- hydroxylated (101) face of α-cristobalite SiO2 with 4.9 OH nm⁻² present as single silanols, gain peak (mostly the O-H stretch of OH bonded to Si) in the infrared difference spectrum (after less before, reacting groups only, field normal to the surface, 20 cm-1 line width) of the step Si-O-H* + HfCl4 → Si-O-HfCl3* + HCl (earlier: SiCl4 binds at O-H and loses Cl as HCl, then H2O replaces the grafted group's Cl with OH, releasing HCl (three times)), computational cell 1.6 nm² in area: r²SCAN+rVV10 (remark: not checked against measurements; the product may have lower forms) gain in integrated IR intensity per cell, taken as that of one line of matching height 2.7 km/mol